Zn2AuBa8 [No. 12]; DFT-r2SCAN; electron occupation of the 5p subshell per barium atom: 6.0; centre of gravity of the occupied Ba 5p states with respect to the Fermi energy: -14.49 eV; electron occupation of the 5d subshell per gold atom: 9.8; centre of gravity of the occupied Au 5d states with respect to the Fermi energy: -4.42 eV; electron occupation of the 3d subshell per zinc atom: 10; centre of gravity of the occupied Zn 3d states with respect to the Fermi energy: -7.07 eV